Simulation summary

Ga₂BeS₄ (I4̄) (face: (1 0 2)) was studied in a search for surface states (r²SCAN), where its calculated energy range of the band gap covered by surface states equals 1.17 eV, its calculated extent of occupied surface states into the band gap equals 0.76 eV and its calculated extent of unoccupied surface states into the band gap equals 0.41 eV.

pyrochlore Ti₂Y₂O₇ (face: (1 1 0), atoms: as cut) was studied in a search for surface states (r²SCAN), where its calculated energy range of the band gap covered by surface states equals 3.28 eV.

SnPtS (P2₁3) (face: (1 0 0), atoms: as cut) was studied in a search for surface states (r²SCAN), where its calculated energy range of the band gap covered by surface states equals 0.88 eV.

Within a search for surface states (r²SCAN), CdAl4As4S (Pmn21) (face: (1 0 0)) is found to have a calculated energy range of the band gap covered by surface states of 0.39 eV, a calculated extent of occupied surface states into the band gap of 0.00 eV and a calculated extent of unoccupied surface states into the band gap of 0.39 eV.

chalcopyrite AlAgTe₂ (face: (1 0 2)) was studied in a search for surface states (r²SCAN+rVV10), where its calculated energy range of the band gap covered by surface states equals 0.30 eV, its calculated extent of occupied surface states into the band gap equals 0.05 eV and its calculated extent of unoccupied surface states into the band gap equals 0.25 eV.

RuPS (P2₁/c) was studied in a search for surface states (r²SCAN), where its calculated energy range of the band gap covered by surface states equals 0.69 eV.

Within a search for surface states (r²SCAN+rVV10), InSiS₃ (R3̄) is found to have a calculated energy range of the band gap covered by surface states of 0.00 eV, a calculated extent of occupied surface states into the band gap of 0.00 eV and a calculated extent of unoccupied surface states into the band gap of 0.00 eV.

Within a search for surface states (r²SCAN), PtSiSb (Pbca) (remark: a narrow gap among heavy atoms, without spin-orbit coupling) is found to have a calculated energy range of the band gap covered by surface states of 0.21 eV.